{"compound": "Y2Mo3Ge4", "space_group": "Pnma, orthorhombic", "method": "DFT (r2SCAN)", "shear modulus [GPa]": 92, "Young's modulus [GPa]": 230}